compound, space group, case, theory, remark, energy of formation [eV]
NbMo₃S₂Se₆, "Cm, no. 8", "S(Se)⁰ center (site 2 of 6), vs. pure elements, 24 atoms/cell", DFT (LDA), doubtful: it includes the strain energy of another functional's geometry, -0.69
Ti₅Cu₃Al₂, "P3m1, no. 156", "V(Cu)⁰ center (site 3 of 3), vs. pure elements, 40 atoms/cell", DFT-HSE06, doubtful: it includes the strain energy of another functional's geometry, 1.26
Sn₃Ge₄Si₅, "P1, no. 1", "V(Ge)⁰ center (site 1 of 4), vs. pure elements, 24 atoms/cell", rev-vdW-DF2, doubtful: it includes the strain energy of another functional's geometry, 0.78
SnGeO2, P4/nmm, "neutral Sn interstitial, 32-atom cell, from the pure elements", optB88-vdW, doubtful: it includes the strain energy of another functional's geometry, 5.60
ordered Sc₇Hf₀.₅Ti₀.₅, "Amm2, no. 38", "Cᵢ⁰ center, vs. pure elements, 32 atoms/cell", rMS-RPBEl, doubtful: it includes the strain energy of another functional's geometry, -1.18
YF₃, "P3̄c1, no. 165", "V(F)⁰ center (next to 6 F and 3 Y), supercell size: 24 atoms, chemical potential limit: F-rich", DFT (LDA), -, 6.72
Li2TlI3, P-4m2, "neutral I interstitial, 48-atom cell, from the pure elements", DFT-r2SCAN, -, 1.06
InAl₅Sb₆, "Pm, no. 6", "V(Sb)⁰ center (site 4 of 6), vs. pure elements, 24 atoms/cell", DFT-PBEsol, -, 2.85
Ca₃La₃Pd₄, "C2, no. 5", "V(La)⁰ center (site 1 of 2), vs. pure elements, 30 atoms/cell", DFT-PBEsol, -, 2.48
LiAcSbH, "P3m1, no. 156", "V(Ac)⁰ center, vs. pure elements, 32 atoms/cell", DFT-r2SCAN, -, 7.29
MgBeZnTe3, P3m1, "neutral Te vacancy (next to 3 Be and 1 Zn), 24-atom cell, from the pure elements", PBEsol+D4+SOC, -, 3.49
ordered GaTe₀.₃₇₅Se₀.₁₂₅S₀.₅, "P1, no. 1", "Se(Te)⁰ center (site 1 of 3), vs. pure elements, 32 atoms/cell", PET-OMat-S+D3(BJ) (machine-learned potential), -, -0.53
NbPtPd₄, "Cmmm, no. 65", "V(Pt)⁰ center, vs. pure elements, 36 atoms/cell", r²SCAN+D3(BJ)-ATM, doubtful: it includes the strain energy of another functional's geometry, 1.98
LiAg2SbS4, I-4, "neutral Ag vacancy (site 2 of 2), 32-atom cell, from the pure elements", DFT-HSE06, doubtful: it includes the strain energy of another functional's geometry, 2.03
Hf₂Mo₂C₃, "P1̄, no. 2", "Hfᵢ⁰ center, vs. pure elements, 35 atoms/cell", PET-MAD-S 1.6 (machine-learned potential), -, 6.37
Ga5AlAs6, P31m, "neutral As vacancy (site 1 of 3), 36-atom cell, from the pure elements", PET-MAD-S 1.6 (machine-learned potential), -, 3.77
ordered Zr₀.₅Ti₀.₅Se₁.₅Te₀.₅, "Pm, no. 6", "Te(Se)⁰ center (site 4 of 6), vs. pure elements, 24 atoms/cell", rVV10, -, 0.74
KCaCl₃, "Cmcm, no. 63", "Cuᵢ⁰ center, vs. pure elements, 30 atoms/cell", SevenNet-l3i5 (machine-learned potential), -, 1.23
CaMg5Sc4, P4/mmm, "neutral Sc-on-Mg antisite (site 1 of 3), 40-atom cell, from the pure elements", DFT (LDA), doubtful: it includes the strain energy of another functional's geometry, 0.46
TiTa₂VSi₈, "C2, no. 5", "v(Si)⁰ center (next to 4 Si, 2 Ta and 2 V), vs. pure elements, 36 atoms/cell", r²SCAN+rVV10, doubtful: it includes the strain energy of another functional's geometry, -0.03
MgHfPt₁₄, "P4/mmm, no. 123", "V(Pt)⁰ center (site 5 of 5), vs. pure elements, 32 atoms/cell", r²SCAN+SOC, doubtful: it includes the strain energy of another functional's geometry, 1.35
WMo₂VSe₈, "P3m1, no. 156", "Seᵢ⁰ center, vs. pure elements, 36 atoms/cell", PET-OMat-S (machine-learned potential), doubtful: it includes the strain energy of another functional's geometry, 1.99
Pd₂Ge, "I4/mmm, no. 139", "V(Pd)⁰ center, supercell size: 24 atoms, chemical potential limit: Pd-rich", DFT-PBEsol, -, 1.53
Cd8S7Se, R3m, "neutral S interstitial, 48-atom cell, from the pure elements", MS0, doubtful: it includes the strain energy of another functional's geometry, 1.87
ordered W₀.₅Mo₀.₅SSe₀.₅Te₀.₅, "P3m1, no. 156", "V(Mo)⁰ center (next to 6 Te), vs. pure elements, 36 atoms/cell", r²SCAN+rVV10, -, 2.59
ZnTe, "P3̄m1, no. 164", "V(Te)⁰ center, supercell size: 36 atoms, chemical potential limit: Zn-rich", HSE06+D3(BJ), doubtful: it includes the strain energy of another functional's geometry, 2.05
MgAu5As, P4/mmm, "neutral Au vacancy (10-fold site), 28-atom cell, from the pure elements", DFT-PBEsol, -, 0.52
Rh₂PtAl, "I4̄m2, no. 119", "Al(Pt)⁰ center, vs. pure elements, 32 atoms/cell", DFT-HSE06, doubtful: it includes the strain energy of another functional's geometry, -1.50
SrMgPdZn, "R3m, no. 160", "V(Mg)⁰ center, vs. pure elements, 32 atoms/cell", DFT-r2SCAN, -, 1.22
Ag₃MnP₂O₈, "P1̄, no. 2", "V(O)⁰ center (site 1 of 4), vs. pure elements, 42 atoms/cell", DFT-r2SCAN, -, 4.24
Sr₂PAt, "R3̄m, no. 166", "V(Sr)⁰ center, vs. pure elements, 28 atoms/cell", DFT-r2SCAN, -, 4.96
Ba3Ru2O7, I4/mmm, "neutral Ba vacancy (12-fold site), 24-atom cell, from the pure elements", PET-OMat-S (machine-learned potential), -, 5.38